Simulation summary

With DD-PBE0 on HSE06 geometries, we obtain for a cobalt interstitial in alpha-Al2O3 (charge +2, spin 3/2, about Ci symmetry, nucleus: Al with 6 O at 1.83 to 2.01 Å, 3.69 Å from the atom with the most spin, mean of 2 alike) (remark: the sign means little, as η is near 1) a quadrupole coupling constant CQ(²⁷Al) of 2.58 MHz.